First-principles data

Ti5Co4Ni [P4/mmm] by r²SCAN (remark: metallic, and in good metals electrons carry most of the heat) => B/G 2.07, speed of sound (longitudinal) 6.33 km s⁻¹, transverse speed of sound 3.43 km s⁻¹, Debye sound velocity v_D 3.83 km s⁻¹, characteristic Debye temperature Θ 480 K, lower limit of lattice thermal conductivity 1.3 W m⁻¹ K⁻¹
BaNiNpS3 [Cmcm] by r²SCAN => normalized first moment of the occupied Np 5f projected density of states about the VBM -1.11 eV, S 3p electron count per atom (filled states) 4.8, normalized first moment of the occupied S 3p projected density of states about the VBM -3.92 eV
Ag5GaAl2 [Immm] by r²SCAN => real part ε_1 of the complex permittivity for 633 nm light -21, imaginary dielectric function ε_2(633 nm) 20
BaCu3GaS4 [P3221] by r2SCAN shifted to the HSE06 gap => refractive index at 589 nm (E ⊥ c) 2.79, n (E ∥ c, λ = 589 nm) 2.73
Cs3WH8 [I-42m] by r²SCAN => total magnetic moment per atom 0.0 μB/atom
Zr5PdBi3 [P63/mcm] by r²SCAN => C11 193 GPa, C12 84.7 GPa, C13 60.7 GPa, C33 210 GPa, C44 42.3 GPa
RbCdP [P-6m2] by HSE06 => computed direct gap E_g^dir 1.00 eV, computed fundamental gap including spin–orbit effects 0.88 eV
SrCoGa6 [P4/mmm] by r²SCAN => reflectance trough wavelength 670 nm, reflectance R(λ_dip) 52 %